Within transition-state theory on ωB97M-V//r2SCAN+rVV10, the reaction O-H* + MoF6 → O-MoF5* + HF (with that O pulled off the surface) on hydroxylated (-111) surface of monoclinic HfO2 with terminal and bridging OH coverages of 2.3 and 2.3 nm⁻², respectively (A = 1.31 nm², P = 10 Pa) (remark: r2SCAN+rVV10 missed its lab check on sticking probabilities; a lower path may exist; with estimated vibrations) is found to have a log10 of the reverse rate constant in s⁻¹ at 250 °C of 7.9 and a decadic logarithm of the reaction probability per incident molecule at 250 °C of 0.0.